DFT results

crystal & symmetry & case & functional & remark & result & lab value \\
\hline
Al$_{3}$B$_{2}$As$_{5}$ & Imm2, No. 44 & - & PET-OMat-S (machine-learned potential) & - & lowest optical phonon frequency at Γ (imaginary shown as negative) 69.55 cm^-1; average κ$_{L}$ at 300 K 35.55 W/(m K); directionally averaged lattice thermal conductivity at 300 K without isotope scattering 35.74 W/(m K) & - \\
tetragonal MnNa$_{2}$Se$_{4}$Sn & I$\bar{4}$, No. 82 & - & r²SCAN & doubtful & hole effective mass m$_{h}$* harmonically averaged over directions 2.446 m₀ & - \\
TiTaWAl & F-43m & - & PET-MAD-S 1.6 (machine-learned potential) & - & longitudinal wave speed c$_{L}$ in a polycrystal 4.551 km/s; polycrystalline transverse sound velocity 2.263 km/s; Debye temperature (elastic) 297.5 K & - \\
wurtzite BAs & P6$_{3}$mc, No. 186 & +1% biaxial strain in the (10-10) plane & r²SCAN & - & lattice parameter c 5.634 angstrom; calculated density 5.106 g/cm^3; average nearest-neighbor distance ⟨d$_{NN}$⟩ 2.070 angstrom; min. B–1NN distance 2.070 angstrom; longest B–neighbour distance in the first coordination sphere 2.106 angstrom; ε$_{⊥}$ (normal to the (10$\bar{1}$0) plane) -0.216 % & unstrained BAs (zincblende, F-43m): density 5.22 g/cm³ (300 K) \\